DFT results

Task: estimate the r²SCAN result for a neutral Mn vacancy in MnSe (P63mc) (Mn-rich).
Answer: unrelaxed E_form 3.79 eV and ΔM_net 3 μB

Q: What does r²SCAN give for a neutral Ge vacancy in Ag2GeO3 (P212121) (Ge-rich) (remark: ends as Ag on Ge's site beside a vacancy of Ag)?
A: The unrelaxed E_form is 10.25 eV and the ΔM_net is 3.8 μB.

Task: estimate the r2SCAN+rVV10 result for a neutral Hg vacancy in HgBeTe2 (I-42d) (Hg-rich).
Answer: unrelaxed E_form 2.11 eV and ΔM_net 0.0 μB

Q: What does r2SCAN+rVV10 give for a neutral Sb monovacancy in Ba3Sb2O (Pbam, orthorhombic) (site 4h at 0.11 0.98 0.5, Sb-rich)?
A: The unrelaxed E_form is 2.40 eV.